Calculated properties

FeNi2Ge (No. 123), -1% biaxial strain parallel to (001)
functional: r²SCAN
remark: not the ground state
magnetic moment: 0.8 μB/atom